When SiC3N4 (Pm) is calculated with HSE, the average nearest-neighbor distance around C (CN = 4) is 1.533 Å and the average nearest-neighbor distance around Si (CN = 4) is 1.725 Å.
When Pb2Si2GeC3 (Amm2) is calculated with r²SCAN, the average nearest-neighbor distance around C (CN = 4) is 2.122 Å.